Simulation summary

Within GGA-PBEsol, rock salt mercury telluride (Fm-3m) is found to have a longitudinal speed of sound in a polycrystal of 2.926 km/s, a transverse speed of sound in a polycrystal of 1.402 km/s and an elastic Debye temperature of 156.2 K. Experiment gives HgTe (F-43m) a longitudinal speed of sound of 2.76 km/s (298 K) and a Debye temperature of 141.5 K.

Within r2SCAN meta-GGA, orthorhombic Sn3Si3C2Ge4 (Pmm2) (+2% isotropic strain within the (100) plane) is found to have a longest distance from Ge to its first shell of neighbours of 2.602 Å and a strain normal to the (100) plane of -1.431 %.